Calculated properties

## O₆Sr₂TiW (space group C2/m, No. 12)
SevenNet-l3i5 (machine-learned potential) results
remark: without LO-TO splitting
highest Γ-point phonon frequency: 695 1/cm